Computed values

formula & symmetry & method & remark & formation energy [eV atom⁻¹] & expt. \\
\hline
Au2CuSb & P4/mmm & r2SCAN meta-GGA & - & 0.12 & - \\
beta-Cr2N & P-31m & DFT (PBEsol) & - & -0.54 & formation enthalpy = -26.3 kcal/mol (298 K) \\
hexagonal Pt$_{2}$SbY & P6$_{3}$/mmc & r2SCAN meta-GGA & - & -1.05 & - \\
hexagonal PdSiY & P6$_{3}$/mmc & PET-OMat-S (machine-learned potential) & - & -0.95 & - \\
cubic dinickel silicide (Ni$_{2}$Si) & Fm$\bar{3}$m & DFT-LDA & - & -0.41 & Ni2Si (Pnma): formation enthalpy = -140.7 kJ/mol (298 K) \\
tetragonal AlRh$_{5}$Zn$_{4}$ & P4/mmm & PET-OMAD-S (machine-learned potential) & - & -0.55 & - \\
tetragonal CoCr$_{8}$ScSi$_{2}$ & I4$_{1}$/amd & DFT (PBE) & - & -0.03 & - \\
trigonal C$_{3}$N$_{3}$Ta$_{2}$W$_{4}$ & P3m1 & DFT-LDA & doubtful: it includes the strain energy of another functional's geometry & -0.61 & - \\
MnCuCoAl & F-43m & HSE06 hybrid DFT & - & -0.34 & - \\
rhombohedral Ge$_{7}$STe$_{6}$ & R$\bar{3}$m & HSE06 hybrid DFT & doubtful: it includes the strain energy of another functional's geometry & -0.02 & - \\
orthorhombic ordered Sn$_{0.5}$Ge$_{0.5}$O$_{2}$ & Cmmm & DFT-LDA & doubtful: it includes the strain energy of another functional's geometry & -1.99 & - \\
rhombohedral Cu$_{5}$F$_{8}$In & R$\bar{3}$m & r2SCAN meta-GGA & - & -1.49 & - \\
Ag4AlSnSb2 & P-4m2 & HSE06 hybrid DFT & doubtful: it includes the strain energy of another functional's geometry & 0.11 & - \\
Sn2PtS3Se3 & P3m1 & SCAN+rVV10 & doubtful: it includes the strain energy of another functional's geometry & -0.45 & - \\
ScFeSi & Pnma & MS2 & doubtful: it includes the strain energy of another functional's geometry & -0.54 & - \\
hexagonal AsC$_{2}$CdTi$_{4}$ & P$\bar{6}$m2 & r2SCAN meta-GGA & - & -0.84 & - \\
Ni6AlTe2 & I4mm & MS-PBEl & doubtful: it includes the strain energy of another functional's geometry & -0.30 & - \\
monoclinic SSc$_{4}$SeTe$_{4}$ & Pm & PET-OMAD-S+D3(BJ) (machine-learned potential) & - & -1.39 & - \\
zeta-Mn2N & Pbcn & OFR2 & doubtful: it includes the strain energy of another functional's geometry & -0.43 & - \\
monoclinic Au$_{4}$Hf$_{2}$Pd$_{3}$ & C2/m & r2SCAN+SOC & doubtful: it includes the strain energy of another functional's geometry & -0.65 & - \\
monoclinic HgSSnTe & P2/m & PET-OMAD-S (machine-learned potential) & - & -0.21 & - \\
V6InSn & Pm-3 & SevenNet-l3i5 (machine-learned potential) & - & 0.04 & - \\
tetragonal Cl$_{3}$CuNa$_{2}$ & I4/mmm & r2SCAN meta-GGA & - & -1.50 & - \\
rhombohedral HfP$_{2}$Sc & R$\bar{3}$m & N12 & - & -1.46 & - \\
MgAl2B6 & P6/mmm & DFT-LDA & - & -0.09 & - \\
tetragonal Al$_{2}$Fe$_{5}$Ga & P4$_{2}$/mmc & PET-OMat-S (machine-learned potential) & - & -0.18 & - \\
Mg4La2NdAg4 & Immm & SOGGA & doubtful: it includes the strain energy of another functional's geometry & -0.18 & - \\
hexagonal Mo$_{2}$Ni$_{3}$Ru$_{3}$ & P$\bar{6}$m2 & DFT (PBEsol) & - & -0.05 & - \\
orthorhombic CMoV$_{2}$ & Cmcm & r2SCAN meta-GGA & - & -0.34 & - \\
MgAsP & Pna21 & WC & doubtful: it includes the strain energy of another functional's geometry & -0.27 & - \\
HfRuNiSi2 & Cccm & r2SCAN meta-GGA & - & -0.76 & - \\
tetragonal HfLa$_{3}$N$_{2}$ & I4/mmm & PET-OMat-S (machine-learned potential) & - & -0.94 & - \\